Computed values

compound & symmetry & system & functional & remark & m_h* (harmonic average over directions) [m_0] \\
\hline
Mg2Zn4Se4TeS & Cm, no. 8 & - & vdW-DF3-opt2 & - & 0.324 \\
In8Te2Se3S3 & Cm, no. 8 & 2D sheet, 2 layers & r²SCAN+D3(BJ)-ATM & - & 0.323 \\
GaSe2 & P-1, no. 2 & 2D sheet, 2 layers & LDA & - & 1.097 \\
TlO3Cl & R3m, no. 160 & - & rVV10 & doubtful & 1.604 \\